Simulation summary

crystal & case & method & remark & net spin polarization N↑ − N↓ in charge state +1 [Bohr magnetons] & length of the shortest bond formed by the O atom, with Si, charge state +1 [Å] & IAO atomic charge of O for the defect in charge state +1 [e] \\
\hline
silicon dangling bond back-bonded to three N atoms with an O atom added, near the interface of Si$_{3}$N$_{4}$ on the polar faces of Al$_{0.25}$Ga$_{0.75}$N & amorphous Si$_{3}$N$_{4}$ on Al$_{0.25}$Ga$_{0.75}$N(000-1) (N face), interface no. 2, 1.0 Å from the interface into the Si$_{3}$N$_{4}$ & HSE06 & one site in one model; the passivant also bonds to other atoms; its rebonding leaves an atom further out short of a bond & 0.00 & 1.687 & -0.89 \\